Computed values

* SnGe in P63/mmc, #194: PBEsol (remark: doubtful) density of states within about 0.2 eV of the Fermi energy 0.475 states/eV per atom
* LiFe6Ga4 in R-3m, #166, -4.5% biaxial strain parallel to (0001), zero out-of-plane strain: PBEsol density of states within about 0.4 eV of the Fermi energy 0.565 states/eV per atom, near-EF spin polarization -14.33 %, maximum spin magnetic moment on a single atom 1.836 μB, direction-averaged in-plane stress σip (positive for tension) -24.48 GPa
* LaMnZn2 in P4/mmm, #123, without spin polarization: PW91 calculated Eg 0.00 eV
* VC in P-6m2, #187, +2% biaxial strain parallel to (0001), zero out-of-plane strain: WC magnetic moment per atom 0.34 μB/atom
* TaMoS2Se2, free-standing 2D crystal: PBEsol density of states within about 0.2 eV of the Fermi energy 0.514 states/eV per atom
* ZrTiS4 in P-3m1, #164, +2.4% biaxial strain parallel to (0001), zero out-of-plane strain: PBE+D3(BJ) E_strain 11.01 meV/atom, direction-averaged in-plane stress σip (positive for tension) 3.689 GPa
* Rb2SnF6 in P-3, +1.8% shear strain between [0001] and [1-100]: LDA E_strain 0.344 meV/atom, τ 0.403 GPa
* In2GaSb3 in Imm2, #44: r2SCAN formation energy from the elements -0.23 eV/atom
* Pb8SeTe7 in C2/m, #12, uniaxial strain ∥ [010]: +1.6%, transverse dimensions constant: PBE calculated Eg 0.73 eV
* AlInGa2O6 in R3, #146: HSE03 calculated Eg 3.80 eV
* MgZnO2 in Pmn21, #31: WC (remark: doubtful: it includes the strain energy of another functional's geometry) relative energy E_rel (reference: Pmc21 ordering) 2.173 meV/atom
* NaAgCl2 in P-3m1, #164, -2.25% biaxial strain parallel to (0001), zero out-of-plane strain: PBE conduction-band effective mass 0.40 m_0
* Ba2AlTaO6 in Fm-3m, #225: PBEsol (remark: doubtful) harmonic mean of the directional hole effective masses 1.180 m_0
* spinel CuCo2O4: PBE maximum spin magnetic moment on a single atom 0.266 μB
* NbReS4 in P-6m2, #187: PBE+D3(BJ) (remark: without LO-TO splitting) highest phonon wavenumber at q = 0 (without LO–TO splitting) 417 cm⁻¹
* TaMo in Cmmm, #65: SevenNet-l3i5 (machine-learned potential) B0 228 GPa
* CuCoNiAl3 in P3m1, #156: PBE formation energy from the elements -0.48 eV/atom
* Sn3GeSi2N8 in Pm: PBE0@PBE calculated minimum vertical band gap 2.997 eV
* Zn6SeTe5 in P-3m1, #164: PBE average volume per atom 23.7 Å3/atom
* WMoTe4, free-standing 2D crystal, -1% in-plane biaxial strain: PBEsol average nearest-neighbor distance ⟨dNN⟩ 2.721 Å, geometric thickness (center to center of the outermost atoms) 4.168 Å, minimum first-shell coordination distance d_min of Te 2.685 Å, distance from Te to its farthest first-shell neighbor 2.793 Å
* Sr2HfSnO6 in P4/mmm, #123, at 10 GPa: PBE harmonic mean of the directional hole effective masses 1.209 m_0
* ZrVSiGe in Pmm2, on the lattice of ZrTiSiGe: PBE density of states within about 0.2 eV of the Fermi energy 0.626 states/eV per atom
* PtO2, free-standing 2D crystal, +0.8% in-plane biaxial strain: PW91 lowest zone-center optical phonon frequency (negative if imaginary) 473.5 cm⁻¹
* Mn3Al2Ge4O14 in P321: PBE+U magnetic moment per atom 0.22 μB/atom
* Co5CdO8 in F-43m: PBE+U a-axis lattice constant 8.299 Å
* KBaZrNbO6 in F-43m, #216, +1.6% (001) biaxial strain: SevenNet-0 (machine-learned potential) E_strain 7.741 meV/atom, direction-averaged in-plane stress σip (positive for tension) 5.209 GPa
* YScGaN3 in P3m1, #156, +1.5% (0001) biaxial strain: WC calculated minimum vertical band gap 1.810 eV
* WS2, free-standing 2D crystal, -2% in-plane biaxial strain: Stillinger-Weber (force field) E_strain 11.54 meV/atom, avg. in-plane σ2D (tension > 0) -3.420 N/m
* Ti2TaNbO8 in Pm, #6, +1.6% (100) biaxial strain: PBEsol distance from O to its farthest first-shell neighbor 2.112 Å, (100) out-of-plane strain -2.124 %
* Nb2WMoS8 in Pmm2, +3% biaxial strain in the (010) plane, other dimensions held: r²SCAN+rVV10 density of states within about 0.4 eV of the Fermi energy 0.391 states/eV per atom, E_strain 28.87 meV/atom, direction-averaged in-plane stress σip (positive for tension) 7.622 GPa
* LaScCu2O4 in C2/m: SevenNet-0 (machine-learned potential) B0 105 GPa
* Ag2F3 in R-3c: PBEsol density of states within about 0.2 eV of the Fermi energy 1.082 states/eV per atom